First-principles data

[r2SCAN+rVV10] bare W(110), N atom (in C8H24N4Ta; bonded to 2 C and Ta) of the adsorbed product of the step Ta(NMe2)5 → Ta(NMe2)4* + NMe2*, coverage 0.88 per nm² (remark: the product may have lower forms): minimum N–C bond length = 1.44 Å, distance from N to its farthest bonded C neighbor = 1.45 Å, interatomic distance between bonded N and Ta atoms = 2.05 Å, height above the topmost non-hydrogen atom of the adsorbate-free surface = 4.6 Å
[HSE06] wurtzite ZnS with 50% Cd on the cation sublattice, unstressed, disorder represented by a single Zn24Cd24S48 quasirandom cell (remark: not checked against measurements): static dielectric constant perpendicular to c at fixed strain = 8.47, κ33 (static, fixed strain) = 9.01, ordinary component of the high-frequency dielectric tensor, E ⊥ c = 5.11, extraordinary component of the high-frequency dielectric tensor, E ∥ c = 5.19
[DD-r2SCAN] alpha-quartz SiO2 in #154, zirconium–vacancy complex (ZrSi–VSi), spin magnetic moments of 1 and 0 μB in charge states -1 and -2, respectively (remark: the same atoms are lower as another defect; it has rearranged away from the named sites): ΔQ (-1/-2) = 3.26 amu^½ Å, max. atomic displacement, -1/-2 = 0.25 Å
[ωB97M-V/SMD//B3LYP-D4] Si-O bond rupture in the Si(CF3)(OH)2-OSiH3 model cluster by OH⁻(aq), representing a low-k film or a silane monolayer, with 3 extra explicit water molecules and 1 M etchant, via an associative route (remark: this method missed its lab check): gas-phase electronic contribution to the activation free energy at 25 °C = 39.4 kJ mol⁻¹, continuum solvation correction ΔΔG_solv to the free-energy barrier at 25 °C = 3.6 kJ mol⁻¹, zero-point energy contribution to the Gibbs free energy of activation at 25 °C = -3.3 kJ mol⁻¹, thermal contribution to the activation enthalpy (excluding zero-point energy) at 25 °C = -5.1 kJ mol⁻¹, -TΔS term in the Gibbs free energy barrier at 25 °C = 13.5 kJ mol⁻¹
[r²SCAN] tin at the coincidence-lattice interface between Mo(110) and bcc Ta(110), Γ = 1/0.63 atoms/nm², 9:8 interface supercell, twisted by 19.5°, Ta lattice strained 1.1% and 1.1% (remark: this method missed its lab check; an idealized interface, with no sites tried inside the Ta; an atom of the conductor has entered the other material): Rice-Wang change in work of separation per solute atom, solute on the Ta fracture surface (negative if embrittling) = -2.50 eV, work of separation with solute minus that without, per area (solute on the Ta side of the fracture) = -0.63 J m⁻²
[rev-vdW-DF2//r2SCAN+rVV10] Si(001)-(2×1) with SB steps having rebonded edges and H passivation away from the reaction site, reaction SbH3(g) → SbH2* + H* (dissociative adsorption) at the two atoms of the upper terrace's last dimer (bare Si and bare Si), 4.73 nm² simulation cell (remark: not checked against measurements): binding energy before reaction (negative if bound) = -0.36 eV, energy of the product relative to the separated reactants = -2.42 eV
[HSE06] rhombohedral LaAlO3 in R-3c, Fe on Al's site, in its lowest form at each charge (remark: the spin is unsure; not checked against measurements): (0/+1) charge transition level above the VBM = 1.02 eV
[LAK on r2SCAN geometries] amorphous gallium-zinc oxide (2:1 Ga:Zn), Ga atom (bonded to 4 O; 3.62 Å from the defect) at an O vacancy (charge +2; the missing O was bonded to 2 Ga and 1 Zn; nearest metals Zn at 1.7 Å, Ga at 2.2 Å, Ga at 2.6 Å, Ga at 3.1 Å and Zn at 3.1 Å) (remark: such values missed their lab check; a learned potential made the glass; includes a lasting rearrangement of the glass): ⁷¹Ga quadrupolar coupling constant C_Q = -23.3 MHz
[r2SCAN+rVV10] hydroxylated (111) surface of bixbyite Y2O3 with 3.1 bridging OH groups per nm², following adsorption of 0.5 HCl per nm², in-plane supercell area: 1.94 nm2: Q_Bader (mean) of added H bound to 1 O = 0.56 e, mean bonded H-O interatomic distance, added H attached to 1 O = 0.964 Å
[r²SCAN] amorphous In-Ga-Zn oxide (In:Ga:Zn = 3:2:1), O atom (bonded to 1 In, 1 Ga and 1 Zn at 1.92 to 2.17 Å), defect-free, quenched sample 8 (remark: such values missed their lab check; a learned potential made the glass): oxygen-17 quadrupolar coupling C_Q = 3.99 MHz, electric field gradient asymmetry parameter = 0.63
[r2SCAN with HSE06 band edges] MgZn3Se4 in #215, carbon-for-selenium substitution (CSe), ordered alloy, under the most favorable growth conditions for the defect, Δμ_C = 0 eV and Δμ_Se = -1.7 eV relative to the elemental phases (remark: an unsure finite-size correction; not checked against measurements): formation energy at the VBM for charge state +4 = 3.92 eV
[r2SCAN+rVV10] a free-standing (010) film of 6 cation layers cut from polar orthorhombic (Pca21) Hf0.5Zr0.5O2, polar axis c, Hf and Zr in alternate planes, with 2 NH3 taken up on each face per 27 Å² cell (remark: not checked against measurements; the bare film is only metastable; sensitive to the arrangement of H): Δ(E_vac − E_VBM) relative to the bare film (bulk VBM, mean of the two faces) = -3.20 eV
[r2SCAN+rVV10//rev-vdW-DF2] reaction 1.723 W(s) + HCOOH(g) → 0.04255 W17O47(s) + WC(s) + H2(g) (remark: not checked against measurements): ΔE_elec of reaction = -2.85 eV, thermodynamic driving force as ΔG of reaction at 200 °C, each gas at 1 bar = -2.70 eV, thermodynamic driving force as ΔG of reaction at 300 °C, each gas at 1 bar = -2.62 eV, thermodynamic driving force as ΔG of reaction at 400 °C, each gas at 1 bar = -2.55 eV
[harmonic transition-state theory on optB88-vdW//rev-vdW-DF2] the reaction Al(CH3O)Cl* → AlCl* + CH3O* on Al-terminated D023-ZrAl3(110) (remark: the same calculation in rev-vdW-DF2 missed its lab check on barriers): decadic logarithm of the forward rate coefficient in s⁻¹ at 200 °C = 4.8, decadic logarithm of the forward rate coefficient in s⁻¹ at 300 °C = 6.1, decadic logarithm of the forward rate coefficient in s⁻¹ at 400 °C = 7.0, base-10 logarithm of the per-site reverse rate constant in s⁻¹ at 300 °C and unit coverages = 9.3
[rev-vdW-DF2//r2SCAN+rVV10] amorphous Si2N2O surface bearing 1.7 NH2 groups, 3.4 OH groups and 3.4 NH groups per square nanometer, etch step (*NH)2(*O)Si(OH) + HCl(g) → (*NH)2SiCl(OH) + *OH (HCl breaking the Si-O back bond), site: Si, initial bonds: O 1.62 Å, O 1.66 Å, N 1.70 Å, N 1.73 Å, bond broken: 1.66 Å, cell area: 1.18 nm² (remark: not checked against measurements; a proton is already shared or passed in the adsorbed state; one patch of a glass that a learned potential made; one site of one small amorphous model; the surface is metastable, as it has a lower form): binding energy of the reactant to the surface (negative if bound) = -0.76 eV
[r2SCAN+rVV10//rev-vdW-DF2] reaction Ta((CH3)3CN)(N(CH3)2)3(NH)* → Ta((CH3)3CN)(N(CH3)2)2(NH)* + N(CH3)2* on N-terminated ε-TaN(10-11) (remark: the same calculation in rev-vdW-DF2 missed its lab check): intrinsic activation energy of the surface step, from the adsorbed reactant = 0.76 eV
[transition-state theory on HSE06//r2SCAN+rVV10 with r2SCAN+rVV10's prefactor] isolated Nb adatom on single-layer MoSe2 (remark: the same calculation in r2SCAN+rVV10 missed its lab check on barriers): hopping rate per path in the easiest direction at 25 °C = 210 s⁻¹, hopping rate per path in the easiest direction at 100 °C = 28000 s⁻¹, hopping rate per path in the easiest direction at 250 °C = 7.1e+06 s⁻¹, hopping rate per path in the easiest direction at 400 °C = 1.5e+08 s⁻¹
[LAK ΔSCF on r2SCAN geometries] amorphous In-Zn oxide (In:Zn = 1:2), Zn atom (neighbours O at 1.99, 2.05, 2.06 and 2.07 Å; H at 1.82 Å; nearest metal Zn at 2.89 Å; 1.82 Å from the defect) at interstitial H (charge -1; as H on metal; nearest metals Zn at 1.8 Å, In at 2.0 Å, Zn at 2.8 Å, Zn at 3.0 Å and In at 3.0 Å) (remark: not checked against measurements; a learned potential made the glass; usually not the lowest form at this charge; without the cell's charged background, about 0.2 eV higher per unit of positive charge): XPS chemical shift ΔEb of the Zn 2p level relative to its mean in the defect-free film = -0.32 eV
[r²SCAN] GaAs, zinc–vacancy complex (ZnGa–VAs), total magnetization (μB): 0 for q = 0, 1 for q = -1, metastable minimum for q = 0 (remark: one charge is never the lowest (negative U); such values missed their lab check): emission linewidth at 0 K for hole capture by the -1 charge state = 0.12 eV
[LAK on r2SCAN geometries] amorphous indium-zinc oxide (5:1 In:Zn), In atom (bonded to 5 O; 3.31 Å from the defect) at interstitial H (charge +1; as a hydroxyl; nearest metals In at 2.6 Å, In at 2.8 Å, In at 2.9 Å, In at 2.9 Å and In at 3.1 Å) (remark: such values missed their lab check, which had only other elements; a learned potential made the glass): ¹¹⁵In NQCC (C_Q) = 99 MHz
[r2SCAN on HSE06 geometries] monoclinic HfO2, sulfur–sulfur complex (SO–SO), charge -1, spin 1/2, on the O site with 3 Hf at a mean 2.08 Å and the O site with 3 Hf at a mean 2.08 Å, about C1 symmetry, nucleus: S with 4 Hf at 2.43 to 2.89 Å and 4 O at 2.65 to 2.74 Å, part of the defect, 2.45 Å from the atom with the most spin (remark: the isotropic part lacks core polarization): ³³S hfcc a_iso = -1.14 MHz, dipolar part T of the ³³S hyperfine tensor (A∥ = A_iso + 2T) = 0.27 MHz
[r2SCAN+rVV10] isolated Mg atom on 2×1-reconstructed Ge(100) with each dimer atom capped by one H (remark: this method missed its lab check on metal adatoms): energy change on adsorbing an isolated atom on the surface (negative if bound) = -0.346 eV
[r²SCAN] TiAl in P4/mmm, L10 structure, in compression along [110], other stresses relaxed (remark: past the first instability in r2SCAN): min. phonon freq. (14% compressive strain, small-supercell q-points, excl. Γ acoustic modes, imaginary if < 0) = 2.63 THz, min. phonon freq. (16% compressive strain, small-supercell q-points, excl. Γ acoustic modes, imaginary if < 0) = 2.02 THz, min. phonon freq. (18% compressive strain, small-supercell q-points, excl. Γ acoustic modes, imaginary if < 0) = -2.40 THz, min. phonon freq. (20% compressive strain, small-supercell q-points, excl. Γ acoustic modes, imaginary if < 0) = -4.53 THz, min. phonon freq. (30% compressive strain, small-supercell q-points, excl. Γ acoustic modes, imaginary if < 0) = -11.79 THz
[RPBE//r2SCAN+rVV10] (100) crystal face of the δ form of ZnCl2, reaction Zn(PEt3)* + PEt3(g) → Zn(PEt3)2* at a top Zn atom (originally bonded to 4 Cl), in-plane supercell area: 1.82 nm2 (remark: not checked against measurements): reaction energy of ligand uptake = 0.64 eV
[transition-state theory on PBEsol with r2SCAN+rVV10's prefactor] nickel adatom on copper (110) (remark: the same calculation in r2SCAN+rVV10 missed its lab check on barriers): rate constant k_hop(25 °C) per path, second easiest direction = 2.9e-18 s⁻¹, rate constant k_hop(100 °C) per path, second easiest direction = 3.3e-12 s⁻¹, rate constant k_hop(250 °C) per path, second easiest direction = 2.7e-05 s⁻¹, rate constant k_hop(400 °C) per path, second easiest direction = 0.18 s⁻¹
[ωB97M-V/C-PCM//B3LYP-D4] aqueous oxidation of the Si-Si bond of Si(OH)3-SiH2BH3⁻ (a cluster model of boron-doped silicon) by H2O2, microsolvated by 3 additional waters, 1 mol/L etchant, concerted oxidation (remark: this method missed its lab check; another saddle is lower in this method): Gibbs free energy of activation ΔG‡ at 25 °C for the greatest climb from the reactants or any previously reached minimum = 130.2 kJ mol⁻¹, log10 k (Eyring, per bond, k in s⁻¹, 25 °C, 1 M etchant) = -10.0
[HSE06] cubic diamond (C), substitutional palladium dopant (PdC), lowest formation energy configuration for each q (remark: the spin is unsure): relaxation volume in charge state 0 = 12.6 Å³, strain derivative of the formation energy in charge state 0 under tensile biaxial strain in the (001) plane = -650 meV/%, minimum ∂E_form/∂ε over orientations, uniaxial tension along [110] with lateral relaxation, charge state 0 = -373 meV/%, dE_f/dε for uniaxial stress ∥ [110] (ε > 0 in tension, q = 0, max. over orientations) = -271 meV/%
[r2SCAN+rVV10] polar o-Hf0.5Zr0.5O2 with 3.12% of the cations replaced by Ba and 1.56% of the O sites left vacant as compensation, (111) layer under equibiaxial strain of -1%, one Zr16Hf15BaO63 special quasi-random cell, domain-wall-free switching through Pbcm with oxygen displaced across the cation layers: V/N_cation at the transition state = 32.90 Å³, computed VBM–CBM gap (at the transition state) = 4.1 eV
[transition-state theory with Eckart tunneling on PW6B95-D3(BJ)//ωB97X-D3(BJ)] gas-phase conversion of SiHI2CH3 to SiHI3 via protonolysis by HI with release of CH4 (remark: the same calculation in ωB97M-V missed its lab check on rates): log₁₀ of the rate coefficient in cm³ molecule⁻¹ s⁻¹ at 100 °C in the high-pressure limit = -38.8, log₁₀ of the rate coefficient in cm³ molecule⁻¹ s⁻¹ at 200 °C in the high-pressure limit = -33.5, log₁₀ of the rate coefficient in cm³ molecule⁻¹ s⁻¹ at 300 °C in the high-pressure limit = -30.0, log₁₀ of the rate coefficient in cm³ molecule⁻¹ s⁻¹ at 400 °C in the high-pressure limit = -27.5
[rev-vdW-DF2] pristine Au(111), ordered monolayer of the thiol C11H22S (R-SH → RS* + ½ H2, R = undec-10-enyl), coverage 4.58 molecules nm⁻², 1 per surface cell (remark: not checked against measurements; without the metal adatoms that real thiolates bind; without the herringbone reconstruction): average reaction energy per adsorbate (uncoated surface and gas as reference, negative = favourable) = -1.39 eV, grafting energy per unit area from the vapour onto the ungrafted surface (negative = favourable) = -6.3 eV/nm²
[r2SCAN+rVV10] hydroxylated (0001) surface of α-Al2O3 with a bridging OH density of 15.3 nm⁻², C atom (in C2H6AlO; bonded to 3 H and Al) of the adsorbed product of the step O-AlMe2* + H2O2 → O-AlMe(OMe)* + H2O (earlier: AlMe3 monomer binds at O-H and loses Me as CH4), coverage = 0.73/nm2 (remark: the product may have lower forms): minimum C–H bond length = 1.09 Å, distance from C to its farthest bonded H neighbor = 1.10 Å, interatomic distance between bonded C and Al atoms = 1.97 Å, height above the topmost non-hydrogen atom of the adsorbate-free surface = 2.7 Å
[r2SCAN+rVV10] short-circuited bottom SrRuO3(001) (SrO-terminated) / tetragonal P4mm PbTiO3(001) / top SrVO3(001) (SrO-terminated) capacitor, 17 cation planes thick, ending in TiO2, cubic perovskite SrRuO3 and cubic perovskite SrVO3 strained to fit the film, abrupt single-domain model, polarized away from the top interface, planes counted from the interface that the polarization points away from (remark: not checked against measurements): polar cation–anion off-centring along the film normal in cation layer 7 = 0.23 Å, polar cation–anion off-centring along the film normal in cation layer 8 = 0.27 Å, polar cation–anion off-centring along the film normal in cation layer 9 = 0.22 Å, polar cation–anion off-centring along the film normal in cation layer 10 = 0.27 Å, polar cation–anion off-centring along the film normal in cation layer 11 = 0.22 Å, polar cation–anion off-centring along the film normal in cation layer 12 = 0.27 Å